DFT results

- fluorinated monoclinic HfO2(001), with 7.6 bridging F per nm², F atom (bonded to Hf of the surface) of reacted ClF3 (split into ClF2 (on O) and F (on Hf)), coverage 0.95 per nm²: HSE06 ΔSCF on r²SCAN+rVV10 geometries (remark: its lab check passed, but had no case like this; one of several forms of this termination; the surface is metastable, as it has a lower form; other products may be lower) F 1s core-level binding energy (CLBE, from the surface's pre-adsorption vacuum level, aligned to one measured peak) 689.84 eV
- reaction in which HBr cleaves the Ti–N bond of Ti(OH)3-NHTi(OH)3, a model fragment of an oxidised titanium nitride surface, in an aqueous medium, 3 further explicit waters, etchant at 1 mol/L, its parts already together, a path on which the metal first binds the new group: LC-ωPBE-D3(BJ)/SMD//B3LYP-D4 (remark: this method missed its lab check; includes the metal's uptake of water; the metal may hold too few waters; forms with a further bridge, which can be much lower, were left out) Gibbs free energy of the reactant complex relative to the separated reactants at 25 °C -56.6 kJ mol⁻¹, relative Gibbs energy of TS1 (Ti-Br formation, 25 °C, separated reactants taken as zero) -36.2 kJ mol⁻¹, G_rel of the intermediate after coordination of a new non-water ligand to the metal and before bond cleavage (25 °C, reference: separated reactants) -48.6 kJ mol⁻¹, ΔG of the product complex vs. separated reactants (25 °C) -105.4 kJ mol⁻¹
- one S atom on free-standing graphene with a six-atom hole (one ring) whose 6 rim atoms each carry one F: HSE06-D3(BJ) on r²SCAN+rVV10 geometries (remark: barely checked against measurements) E_b (most stable site, vs. free atom, positive when bound) 1.21 eV, deepest-site energy with respect to the adsorbed atom on the undefected layer -0.68 eV
- 4H-SiC [P63mc], Be on Si's site next to P on C's site, 4H polytype, charge 0, spin 1/2, on the hexagonal site of Si and the quasi-cubic site of C, about C1 symmetry, nucleus: Si with 4 C at 1.86 to 1.90 Å, 4.56 Å from the atom with the most spin: DD-PBE0 on HSE06 geometries (remark: the isotropic part lacks core polarization) isotropic HFCC of ²⁹Si -9.65 MHz, b(²⁹Si) (A∥ = a + 2b) -2.88 MHz